Computed values

When intermetallic Nb$_{2}$Ni$_{7}$ (space group No. 12) is calculated with PBEsol, the mean density of states in a window of roughly ±0.2 eV centred on E$_{F}$ is 0.772 states/eV per atom. We ran PBEsol on a film, in (100) orientation, of lanthanum ruthenium gallium carbide (La$_{2}$Ru$_{2}$Ga$_{2}$C) (slab thickness of about 13 Å, indexed in the ordered cell, Ga atoms nearest the surface replaced with In) and found that its mean density of states in a window of roughly ±0.2 eV centred on E$_{F}$ is 0.632 states/eV per atom. We ran HSE06 on the (100) surface of palladium indium antimonide (Pd$_{7}$InSb$_{2}$) (space group No. 139) (4.0 Å thick) and found that its mean density of states in a window of roughly ±0.2 eV centred on E$_{F}$ is 0.340 states/eV per atom. We ran r2SCAN on a (110)-oriented intermetallic Pt$_{5}$Zn$_{4}$Ga surface (space group No. 123) (8.0 Å thick) (remark: doubtful) and found that its mean density of states in a window of roughly ±0.2 eV centred on E$_{F}$ is 0.369 states/eV per atom. When a (110)-oriented intermetallic ScRhPtZn surface (space group No. 216) (4.4 Å thick) is calculated with vdW-DF2, the mean density of states in a window of roughly ±0.2 eV centred on E$_{F}$ is 0.380 states/eV per atom. We ran HSE06 on a (110)-oriented intermetallic ZrCoNiSn surface (space group No. 216) (8.8 Å thick) and found that its mean density of states in a window of roughly ±0.2 eV centred on E$_{F}$ is 0.444 states/eV per atom. We ran r2SCAN on a (110)-oriented intermetallic Ti$_{3}$IrCo$_{2}$ surface (space group No. 123) (8.3 Å thick) (remark: doubtful) and found that its mean density of states in a window of roughly ±0.2 eV centred on E$_{F}$ is 0.561 states/eV per atom, its electron spin polarization in an energy window around E$_{F}$ is 22.51 % and its maximum site-projected spin moment is 1.353 μ_B. When hafnium tantalum molybdenum carbide (HfTa$_{2}$MoC$_{4}$) (space group No. 12) is calculated with rMS-RPBEl, the mean density of states in a window of roughly ±0.2 eV centred on E$_{F}$ is 0.377 states/eV per atom. When a (10$\bar{1}$0)-oriented intermetallic Ba$_{2}$Pt$_{3}$Zn$_{6}$ surface (space group No. 189) (13.5 Å thick) is calculated with HISS, the mean density of states in a window of roughly ±0.2 eV centred on E$_{F}$ is 0.342 states/eV per atom. When the (010) surface of ruthenium platinum oxide (RuPtO$_{4}$) (space group No. 14) (9.0 Å thick) is calculated with r2SCAN, the mean density of states in a window of roughly ±0.2 eV centred on E$_{F}$ is 0.631 states/eV per atom. We ran PBEsol on a (110)-oriented intermetallic Sc$_{4}$ZrAg$_{5}$ surface (space group No. 123) (7.1 Å thick) and found that its mean density of states in a window of roughly ±0.2 eV centred on E$_{F}$ is 1.245 states/eV per atom. We ran LDA on Mo3GeSi5 (space group Imm2) and found that its mean density of states in a window of roughly ±0.2 eV centred on E$_{F}$ is 0.090 states/eV per atom.